## ZrTi3Mn2 (P4/mmm), V substituting for Mn, 1 in 8
MACE-MPA-0 (machine-learned potential) results
substitution energy: 1.00 eV

## PtPd2Al intermetallic (Fmmm), lead-on-aluminum substitution, 1 in 8
DFT (PBEsol) results
substitution energy: 2.18 eV

## Ga4Al2PAs5 (R3), Te substituting for As (site 2 of 3), 1 in 20
PBEsol+D3(BJ) results
remark: doubtful: it includes the strain energy of another functional's geometry
substitution energy: 0.92 eV

## LaSc2Rh9 intermetallic (C2/m), nickel-on-rhodium substitution (12-fold site), 1 in 27
optB88-vdW results
remark: doubtful: it includes the strain energy of another functional's geometry
substitution energy: -0.11 eV